rock salt TiC was studied in GGA-PBEsol, where its DOS within ~0.4 eV of E_F equals 0.161 states/eV per atom, its orientationally averaged unscreened plasma frequency equals 3.603 eV and its orientationally averaged ρλ figure of merit equals 23.19 10⁻¹⁶ Ω m².